DFT results

## free-standing ZrO2 slab (parent phase: polar orthorhombic Pca21, orientation: (010), cation layers: 6), 2×1 surface cell, polar axis c, bare, 2 Y on the Zr sublattice and 1 O vacancy per 54 Å² cell, defects in the middle layers
r2SCAN+rVV10 results
remark: not checked against measurements; the doped film is only metastable
mean Δ bond vector, doped vs undoped, cation layer 1 from the surface, symmetrized over both faces: 0.16 Å
mean Δ bond vector, doped vs undoped, cation layer 2 from the surface, symmetrized over both faces: 0.41 Å
mean Δ bond vector, doped vs undoped, cation layer 3 from the surface, symmetrized over both faces: 0.29 Å

## slab model of the monoclinic ZrO2 (-111) surface (P21/c, free-standing, 6 cation layers), 2×1 cell, bare faces, 2 lanthanum in place of zirconium and 1 oxygen vacancy per 89 Å² cell, dopants in the middle layers
r2SCAN+rVV10 results
remark: not checked against measurements
mean Δ bond vector, doped vs undoped, cation layer 1 from the surface, symmetrized over both faces: 0.02 Å
mean Δ bond vector, doped vs undoped, cation layer 2 from the surface, symmetrized over both faces: 0.06 Å
mean Δ bond vector, doped vs undoped, cation layer 3 from the surface, symmetrized over both faces: 0.21 Å

## slab model of the monoclinic HfO2 (-111) surface (P21/c, free-standing, 6 cation layers), 2×1 cell, bare faces, 2 lanthanum in place of hafnium and 1 oxygen vacancy per 87 Å² cell, dopants in the middle layers
r2SCAN+rVV10 results
remark: not checked against measurements
mean Δ bond vector, doped vs undoped, cation layer 1 from the surface, symmetrized over both faces: 0.01 Å
mean Δ bond vector, doped vs undoped, cation layer 2 from the surface, symmetrized over both faces: 0.06 Å
mean Δ bond vector, doped vs undoped, cation layer 3 from the surface, symmetrized over both faces: 0.21 Å

## slab model of the monoclinic ZrO2 (-111) surface (P21/c, free-standing, 6 cation layers), bare, 1 Al_Zr and 1 H_i per 44 Å² cell, dopant sites in the first subsurface cation layer
r2SCAN+rVV10 results
remark: not checked against measurements
average bond-vector change from doping in cation layer 1, counting from the doped side: 0.13 Å
average bond-vector change from doping in cation layer 2, counting from the doped side: 0.24 Å
average bond-vector change from doping in cation layer 3, counting from the doped side: 0.07 Å
average bond-vector change from doping in cation layer 4, counting from the doped side: 0.04 Å
average bond-vector change from doping in cation layer 5, counting from the doped side: 0.02 Å
average bond-vector change from doping in cation layer 6, counting from the doped side: 0.01 Å

## a free-standing (111) film of 6 cation layers cut from monoclinic (P21/c) HfO2, bare, doped with 1 Al for Hf and 1 interstitial H per 49 Å² cell, dopants in the middle layers
r2SCAN+rVV10 results
remark: not checked against measurements
mean Δ bond vector, doped vs undoped, cation layer 1 from the surface, symmetrized over both faces: 0.03 Å
mean Δ bond vector, doped vs undoped, cation layer 2 from the surface, symmetrized over both faces: 0.05 Å
mean Δ bond vector, doped vs undoped, cation layer 3 from the surface, symmetrized over both faces: 0.17 Å

## unsupported 6-cation-layer slab model of the (111) surface of cubic fluorite CeO2 (Fm-3m), p(1×2), clean surfaces, 2 Gd on Ce sites plus 1 O vacancy per 102 Å², dopants one cation layer below the surface
r2SCAN+rVV10 results
remark: not checked against measurements
average bond-vector change from doping in cation layer 1, counting from the doped side: 0.25 Å
average bond-vector change from doping in cation layer 2, counting from the doped side: 0.13 Å
average bond-vector change from doping in cation layer 3, counting from the doped side: 0.03 Å
average bond-vector change from doping in cation layer 4, counting from the doped side: 0.01 Å
average bond-vector change from doping in cation layer 5, counting from the doped side: 0.00 Å
average bond-vector change from doping in cation layer 6, counting from the doped side: 0.00 Å

## slab model of the monoclinic ZrO2 (111) surface (P21/c, free-standing, 6 cation layers), bare, doped with 2 N for O and 1 O vacancy per 49 Å² cell, dopants in the outermost cation layer
r2SCAN+rVV10 results
remark: not checked against measurements
average bond-vector change from doping in cation layer 1, counting from the doped side: 0.41 Å
average bond-vector change from doping in cation layer 2, counting from the doped side: 0.11 Å
average bond-vector change from doping in cation layer 3, counting from the doped side: 0.03 Å
average bond-vector change from doping in cation layer 4, counting from the doped side: 0.01 Å
average bond-vector change from doping in cation layer 5, counting from the doped side: 0.01 Å
average bond-vector change from doping in cation layer 6, counting from the doped side: 0.00 Å

## a free-standing (0001) film of 7 cation layers cut from wurtzite (P63mc) ZnO, 2×2 cell, with 2 × (OH⁻ added on the positive face and H⁺ added on the negative face), doped with 1 Be for Zn per 36 Å² cell, dopants in the middle layers
r2SCAN+rVV10 results
remark: not checked against measurements
mean doping-induced bond-vector change in cation layer 1 from the positive polar face: 0.01 Å
mean doping-induced bond-vector change in cation layer 2 from the positive polar face: 0.03 Å
mean doping-induced bond-vector change in cation layer 3 from the positive polar face: 0.07 Å
mean doping-induced bond-vector change in cation layer 4 from the positive polar face: 0.16 Å
mean doping-induced bond-vector change in cation layer 5 from the positive polar face: 0.09 Å
mean doping-induced bond-vector change in cation layer 6 from the positive polar face: 0.03 Å